{"formula": "gas-phase reaction SiMeCl3 → SiMeCl2 + Cl", "xc": "r²SCAN-D4//PBE0-D3(BJ)", "enthalpy of bond dissociation at 298 K [kJ/mol]": 455.7}
{"formula": "single S atom on a pristine freestanding h-BN monolayer", "case": "where it lands", "xc": "r²SCAN+rVV10", "highest harmonic wavenumber of the guest with the sheet frozen [cm-1]": 351, "2nd highest harmonic vibrational frequency of the guest (sheet fixed) [cm-1]": 117, "3rd highest harmonic normal-mode frequency of the guest with all host atoms frozen [cm-1]": 111}
{"formula": "Rh (elemental rhodium)", "sg": "Fm-3m, No. 225", "case": "in shear on (111) along [11-2], other stresses relaxed", "xc": "r2SCAN", "change in volume when sheared to 17.5% strain [%]": 1.3}
{"formula": "amorphous Si4O5N2", "case": "one Cl2 molecule, at one cell's bottleneck, in a ring of 8 Si, 3 N and 5 O atoms, centred 2.13 Å from the nearest atom of the undisturbed glass, closest contact Cl to O 2.57 Å", "xc": "r²SCAN+rVV10", "remark": "not checked against measurements; a learned potential made the glass; for the intact gas, which may also react with the glass", "E_a for permeation (highest transition state on the easiest route through the glass vs. the free gas) [eV]": 4.25, "energy barrier for diffusion along the easiest path through the glass (highest point minus lowest-energy site) [eV]": 4.21, "ZPE-corrected minus uncorrected permeation barrier [eV]": 0.06}